We ran r2SCAN on SrZn3In (I4mm) and found that its density of electronic states g(E) within roughly 0.2 eV on either side of the Fermi level is 0.425 states/eV per atom.

We ran PET-OMat-S (machine-learned potential) on CsAgSnCl6 (P312) and found that its formation energy is -1.30 eV per atom.

When SrLa2YRu (P4/mmm) is calculated with r2SCAN, the theoretical energy band gap is 0.00 eV.

When Mg2ScPd2 (C2/m) (+1.6% uniaxial strain along [001]) is calculated with HSE06 (remark: without LO-TO splitting), the highest phonon wavenumber at q = 0 (without LO–TO splitting) is 275 cm^-1.

We ran rMS-RPBEl on Ca2LaSc (P4mm) and found that its average volume per atom is 38.1 A^3/atom.

When Ru2Cu2Zn3Cd (Fmmm) (+1% biaxial strain in the (001) plane) is calculated with PBEsol (remark: without LO-TO splitting), the highest phonon wavenumber at q = 0 (without LO–TO splitting) is 285 cm^-1.

We ran PET-OMAD-S+D3(BJ) (machine-learned potential) on TiGeO4 (I-4m2) and found that its average lattice thermal conductivity at 300 K is 18.62 W/m·K, its basal-plane (⊥ c) lattice thermal conductivity at T = 300 K is 21.33 W/m·K, its lattice thermal conductivity parallel to c (300 K) is 13.20 W/m·K and its mean κ_lat of the monoisotopic crystal at T = 300 K is 18.91 W/m·K.

We ran r2SCAN on Be4GeSn (R-3m) and found that its average volume per atom is 14.5 A^3/atom.

When Au3SnBi2 (I4/mmm) is calculated with SevenNet-0 (machine-learned potential), the formation energy is -0.03 eV per atom.

When Pt3Pd2Cu (P-3m1) is calculated with PBEsol, the electron-phonon resistivity at 300 K is 9.7 μΩ-cm.

When BaGeAs2O8 (C2/m) (-1% biaxial strain in the (001) plane) is calculated with rMS-RPBEl, the average volume per atom is 14.7 A^3/atom.

When Sc3VO6 (R3) is calculated with PBEsol, the density of electronic states g(E) within roughly 0.4 eV on either side of the Fermi level is 0.375 states/eV per atom, the DOS spin polarization near EF is 99.90 %, the GH is 75.96 GPa, the aggregate Young's modulus Y (VRH) is 201.7 GPa, the maximum zone-centre vibrational frequency of the computational cell is 634.5 cm^-1 and the highest spin moment of any atom is 1.490 μ_B.